DFT results

With GGA-PBEsol, we obtain for ordered Ba0.5Sr0.5BF5 [Imm2] (remark: doubtful: the cell and its end members may not have kept one structure) an energy of mixing from BaBF5 and SrBF5 in the Amm2 structure of 1.612 meV/atom.